DFT results

- alpha-KHF2 (space group I4/mcm): PBEsol static ε$_{r}$ 6.0
- NbYO$_{4}$ (space group P2/c): PBEsol static ε$_{r}$ 17.1
- InAlS3 (space group R3c): PBEsol static ε$_{r}$ 18.1
- SnZrO$_{4}$ (space group Pmma): PBEsol static ε$_{r}$ 7.3